Simulation summary

With r²SCAN, we obtain for orthorhombic Co₂WHf₃Ge₃ (Amm2) a lattice constant a of 3.675 Å, a lattice constant b of 11.25 Å, a lattice constant c of 6.809 Å, a density of 12.45 g/cm³ and a mean distance to the nearest neighbour of 2.530 Å.